First-principles data

Crystal	Symmetry	Case	Theory	Remark	Full width at half maximum of the emission band at 0 K for hole capture at charge 0 [eV]
monoclinic HfO2	P21/c	interstitial Ni, net spin 1 μB at charge +1 and 0 μB at charge 0	HSE06 hybrid DFT	a lower electronic state was found; one vibration describes it poorly; the host also self-traps holes; such values missed their lab check	0.38